Simulation summary

According to DFT-PBEsol, the (0 1 0) surface of nickel silicide (NiSi) (Pmmn) (14.6 Å film) has a γ_surf of 1.9 J m-2. At the optB88-vdW level, the (0 1 0) surface of hafnium titanium silicide (HfTiSi2) (P2_1/m) (3.7 Å film) (remark: doubtful: it includes the strain energy of another functional's geometry) shows a γ_surf of 2.0 J m-2. According to DFT-PBEsol, rock salt OZn(0 0 1) (Fm-3m) (6.4 Å film) has a γ_surf of 0.8 J m-2. At the DFT (LDA) level, the (10-10) surface of lithium zirconium fluoride (Li2ZrF6) (P-31m) (12.9 Å film) (remark: doubtful: it includes the strain energy of another functional's geometry) shows a γ_surf of 0.5 J m-2. According to DFT (r2SCAN), the (010) surface of PtPdGeSi (Pmc21) (12.3 Å film) (remark: doubtful: it includes the strain energy of another functional's geometry) has a γ_surf of 1.9 J m-2. According to SevenNet-0 (machine-learned potential), the (11-20) surface of vanadium chromium molybdenum nitride (VCrMo2N4) (P-3m1) (4.2 Å film) has a γ_surf of 1.8 J m-2. At the PET-MAD-S 1.6 (machine-learned potential) level, intermetallic Mg5Pb(10-10) (P-62m) (4.8 Å film) shows a γ_surf of 0.8 J m-2. According to PBE+D3, alpha-CdO4S(1 0 0) (6.6 Å film) has a γ_surf of 0.6 J m-2. According to DFT-PBEsol, the (100) surface of KC (Immm) (11.7 Å film) has a γ_surf of 0.3 J m-2. At the DFT-PBEsol level, the (100) surface of LiSc (P4/nmm) (4.8 Å film) shows a γ_surf of 0.9 J m-2. According to MACE-MPA-0 (machine-learned potential), CN4Si2(1 0 0) (Aea2) (11.0 Å film) has a γ_surf of 1.2 J m-2. According to DFT (r2SCAN), the (100) surface of Cu2CdTiS4 (I-42m) (13.6 Å film) (remark: doubtful: it includes the strain energy of another functional's geometry) has a γ_surf of 0.9 J m-2. At the PBE+D3(BJ) level, AsBGaSb(11-20) (R3m) (7.6 Å film) (remark: doubtful: it includes the strain energy of another functional's geometry) shows a γ_surf of 0.9 J m-2. According to PET-MAD-S 1.6+D3(BJ) (machine-learned potential), the (0 1 0) surface of zirconium hafnium oxide (ZrHfO4) (P2_1/m) (6.9 Å film) has a γ_surf of 1.7 J m-2. According to DFT-PBEsol, intermetallic CoCu3(0 0 1) (Cmcm) (3.5 Å film) has a γ_surf of 2.1 J m-2. At the vdW-DF2 level, B2 MnNi(1 1 0) (6.1 Å film) (remark: doubtful: it includes the strain energy of another functional's geometry) shows a γ_surf of 1.6 J m-2.